DFT results

MS0 predicts that the lead mercury tin sulfide PbHgSnS3 (P3m1) (remark: doubtful: the gap is so narrow that the bands may be crossed or inverted) has a calculated smallest direct gap of 0.660 eV. DFT-HSE06 gives Rb4O8ICl3 (Imm2) (-1% uniaxial strain along [010]) a calculated smallest direct gap of 3.104 eV.